* Sn2SSe3, sheet: HSE06@PBE calculated smallest valence-to-conduction band gap at the same k-point 1.563 eV